{"compound": "γ-titanium monohydride", "space_group": "P4_2/mmc, #131", "method": "optB88-vdW//rev-vdW-DF2", "remark": "not checked against measurements", "ΔH_f(298 K) from Ti(s) and H2(g, 1 bar), harmonic approximation [eV per atom]": -0.354}
{"compound": "amorphous multicomponent oxide with In, Ga and Zn cations in a mole ratio of 1:2:1", "system": "O atom (neighbours Zn at 1.98 Å (which has 5 O), Ga at 2.01 Å (5 O), In at 2.18 Å (5 O), In at 2.25 Å (5 O); 2.79 Å from the defect) at an O vacancy (charge +2; the missing O was bonded to 3 In; nearest metals In at 2.3 Å, In at 2.5 Å, In at 2.7 Å, Ga at 3.3 Å and Ga at 3.9 Å)", "method": "r²SCAN", "remark": "not checked against measurements; a learned potential made the glass; without the cell's charged background, about 0.2 eV higher per unit of positive charge; with the core hole its sign may differ", "ΔE_B(O 1s, initial state) with respect to the pristine-film O average [eV]": 0.52, "O 1s binding energy shift in the initial-state approximation, relative to the same atom without the defect [eV]": 0.81}
{"compound": "nitrogen incorporated in place of oxygen in an amorphous In-Zn-O network (In-to-Zn ratio of 1 to 3)", "system": "former O site (originally 3 × Zn at 1.96/1.96/1.99 Å, 1 × In at 2.18 Å), E_F at CB edge, vs. 1/2 N2 and 1/2 O2", "method": "HSE06", "remark": "a learned potential made the glass; not checked against measurements, and a related check on crystals missed; a single hole may be bound too weakly; one site in one model; may include the glass's own relaxation", "formation energy of the defect in the 0 charge state [eV]": 4.83}
{"compound": "hydroxylated ZrO2(-111) in the monoclinic phase, with 4.5 bridging OH/nm²", "system": "reaction [C4H10O3P]H* + HfCl4 → [C4H10O3P]HfCl3* + HCl at a full inhibitor layer of butylphosphonic acid (bound by BuPO3H2 + OH* → PC4H10O3* + H2O; 4.5 per nm²), less one molecule per cell,, slab cell with a surface area of 1.33 nm²", "method": "rev-vdW-DF2//r²SCAN+rVV10", "remark": "not checked against measurements; an unconfirmed saddle; the reference layer relaxed to a lower form", "apparent barrier (transition state vs. separated reactants) [eV]": 0.17, "surface reaction barrier starting from the adsorbed state [eV]": 0.60}